{"formula": "ordered Mg0.5Zn0.5Cl2", "sg": "Cmmm", "xc": "DFT (PBE)", "electron effective mass m* [m_e]": 0.38}
{"formula": "Hf5SiN8", "sg": "I-4", "xc": "mBJ", "electron effective mass m* [m_e]": 1.08}
{"formula": "In4CdMgO8", "sg": "F-43m", "case": "-1% uniaxial strain along [110]", "xc": "DFT (PBEsol)", "electron effective mass m* [m_e]": 0.20}
{"formula": "BaKF3", "sg": "Pm-3m", "xc": "DFT (r2SCAN)", "electron effective mass m* [m_e]": 0.65}
{"formula": "cubic TaAgO3", "case": "-3% biaxial strain in the (001) plane", "xc": "DFT (PBE)", "electron effective mass m* [m_e]": 0.33}
{"formula": "ordered Ga0.5Al0.5Sb", "sg": "Pm", "case": "+1.6% uniaxial strain along [010], other dimensions held", "xc": "DFT (PBEsol)", "remark": "doubtful: the gap is so narrow that the bands may be inverted", "electron effective mass m* [m_e]": 0.03}
{"formula": "Ge8SSe4Te3", "sg": "Pm", "case": "+4.5% uniaxial strain along [010]", "xc": "rev-vdW-DF2", "electron effective mass m* [m_e]": 0.41}
{"formula": "anatase TiO2", "sg": "I41/amd", "case": "-0.8% biaxial strain in the (100) plane", "experimental value": "unstrained TiO2 (anatase, I41/amd): electron mass 1 m_e (single crystal)", "xc": "DFT (r2SCAN)", "electron effective mass m* [m_e]": 0.62}
{"formula": "spinel CdIn2O4", "sg": "Fd-3m", "xc": "DFT (r2SCAN)", "electron effective mass m* [m_e]": 0.19}
{"formula": "Be2KBO3F2", "sg": "R32", "xc": "DFT (LDA)", "electron effective mass m* [m_e]": 0.57}
{"formula": "NaOH", "sg": "R3m", "xc": "mBJ", "electron effective mass m* [m_e]": 0.60}
{"formula": "AlScO3", "sg": "R32", "case": "+1% uniaxial strain along [0001]", "xc": "DFT (PBEsol)", "remark": "doubtful", "electron effective mass m* [m_e]": 1.81}
{"formula": "Sr6Li2SbAsO12", "sg": "R-3", "case": "+1.6% biaxial strain in the (11-20) plane", "xc": "r²SCAN+SOC", "electron effective mass m* [m_e]": 0.44}
{"formula": "ordered Na0.5Li0.5S", "sg": "P-3m1", "xc": "DFT (PBE)", "electron effective mass m* [m_e]": 0.51}
{"formula": "Y2O3", "sg": "P21/m", "xc": "DFT (r2SCAN)", "electron effective mass m* [m_e]": 0.97}
{"formula": "C5Si", "sg": "P3m1", "case": "+0.75% biaxial strain in the (0001) plane", "xc": "non-SCC DFTB+LJ (tight binding)", "electron effective mass m* [m_e]": 0.57}